Calculated properties

Crystal & Space group & System & Functional & Remark & Result \\
\hline
Ga diffusion along the symmetric tilt grain boundary of hcp Ru with boundary plane (10-11) and tilt axis [1-210] & - & - & DFT (PBEsol) & the same calculation in r2SCAN missed its lab check & energy of the substitutional Ga above the most stable state of Ga there 0.00 eV; energy of the pair of substitutional Ga and a vacancy on Ru sites above the most stable state of Ga there 2.01 eV \\
H diffusion along the coincidence interface of Mo(001) with TiN(001) & - & matched at 8:9 surface cells, rotated by 45°, TiN strained by -0.7% and -0.7% & RPBE & the same calculation in r2SCAN missed its lab check; an idealized interface & energy of the substitutional H above the most stable state of H there 0.27 eV; energy of the interstitial H above the most stable state of H there 0.00 eV \\
amorphous InGaZnO_x (In/Ga/Zn molar ratio 3/2/1) & - & O atom (bonded to 1 In, 1 Ga and 1 Zn; 3.20 Å from the defect) at an O vacancy (charge +2; the missing O was bonded to 1 Ga and 3 Zn; nearest metals Zn at 2.4 Å, Zn at 2.5 Å, Zn at 2.6 Å, Ga at 2.7 Å and In at 3.1 Å) & HSE06 on r2SCAN geometries & such values missed their lab check; a learned potential made the glass & quadrupole coupling C_Q of ¹⁷O 4.13 MHz \\
one additional O atom incorporated in an amorphous Ti60Ni40 matrix & - & mean over cells & r2SCAN meta-GGA & not checked against measurements; a learned potential made the glass & zero-point correction to the solution energy at the most stable site (from triplet O2 gas) 0.03 eV; zero-point correction to the activation energy of permeation (from triplet O2 gas) 0.01 eV; zero-point correction to the activation energy of diffusion -0.02 eV \\
clean monoclinic HfO2(-111) slab & - & I atom (bonded to Hf, and to Hf of the surface; I-Hf 2.95 Å, I-surface Hf 3.03 Å) of intact adsorbed HfI4, coverage 0.76 per nm² & r2SCAN+rVV10 & - & height above the adsorbate-free surface's top heavy atom 1.6 Å \\
amorphous InGaZnO_x (In/Ga/Zn molar ratio 2/1/1) & - & O atom (bonded to 2 In and 2 Zn; 3.47 Å from the defect) at an O vacancy holding two H (charge 0; as two H on metals; the missing O was bonded to 3 In; nearest metals In at 1.9 Å, In at 2.1 Å, In at 2.3 Å, In at 3.1 Å and Ga at 3.4 Å) & LAK on r2SCAN geometries & such values missed their lab check; a learned potential made the glass & quadrupole coupling C_Q of ¹⁷O -0.71 MHz \\
InCl2(H2O)–OIn(OH)2(H2O) + H2O (aqueous In–O cleavage, In2O3 cluster model) & - & 3 further explicit waters, in pure water, hydrolysis & B3LYP-D4/C-PCM & this method missed its lab check; the metal has fewer neighbors than in many solids, so may react far more easily than its film; the metal may hold too few waters; ωB97M-V's barriers on metals are below measured ones; forms with a further bridge, which can be much lower, were left out & Gibbs energy rise at 25 °C (between the two points that set ωB97M-V's barrier) 43.5 kJ/mol \\
hexagonal Si2 Ta1 & P6222 & substitutional beryllium impurity at the silicon site (Be_Si) & RPBE on r2SCAN geometries & not checked against measurements & solution energy (against bulk Be and bulk Si) 0.37 eV \\
O vacancy with added 2 F near the interface of HfO2/SiO2 on Si(001) (model 2) & - & 0.0 Å into the Si from interface 1, the upper (001) face of Si against SiO2 & HSE06 hybrid DFT & one site in one model; not checked against measurements & binding energy (positive if bound) relative to 2 separate atoms of interstitial F 6.6 Å into the Si (Fermi level at the VBM of Si) 2.95 eV; binding energy (positive if bound) relative to 2 separate atoms of interstitial F 6.6 Å into the Si (Fermi level at mid-gap of Si) 4.07 eV; binding energy (positive if bound) relative to 2 separate atoms of interstitial F 6.6 Å into the Si (Fermi level at the CBM of Si) 4.16 eV \\
reaction Ni(iPr-dad)2* → Ni(CH3CH(CH3)NCHCHNC(CH3)CH3)(iPr-dad)* + H* on Al/Ni-terminated NiAl(110) precovered with 4.9 C2H5 per nm² & - & 1.64 nm² cell, iPr-dad: 1,4-diisopropyl-1,4-diazabutadiene & harmonic transition-state theory on r2SCAN+rVV10//rev-vdW-DF2 & the same calculation in rev-vdW-DF2 missed its lab check on clean surfaces' barriers; the barrier may be too high, as the path starts above the reactants' lowest state; may be too fast, as any rise to the separated fragments isn't counted & log10 of the forward rate constant in s⁻¹ (200 °C) 0.5; log10 of the forward rate constant in s⁻¹ (300 °C) 2.6; log10 of the forward rate constant in s⁻¹ (400 °C) 4.1; log10 of the reaction probability per collision from the gas (300 °C, if the layer doesn't block it) -10.5 \\
aqueous [Ce(C5H7O2)2(H2O)4]⁺ & - & square antiprismatic, doublet, ligand bound by 4 carbonyl O; ligand, in any protonation state: acetylacetonate & ωB97M-V/SMD//B3LYP-D4 with 12 explicit outer waters & - & total intrinsic atomic orbital charge on the outer waters 0.08 e \\
BSG (Si30B8O72, B:Si = 4:15) & - & reaction Si-O + NH3 → Si-NH2 + H-O of one molecule with one Si-O bond, at one 1.62 Å bond picked for a low transition state, with the attacked Si bonded to 4 O, and the leaving O to 1 B and 1 Si at an angle of 126° to the bond & r2SCAN on r2SCAN+rVV10 geometries & barely checked against measurements; the glass is a bond-switching model; probably about 0.2 eV too low, to judge by coupled cluster on molecules; the highest of 2 saddles; a higher saddle may lie on the way & transition-state energy (relative to the free gas and the empty glass) 0.91 eV; activation barrier (from the molecule's lowest state beside the bond) 0.93 eV \\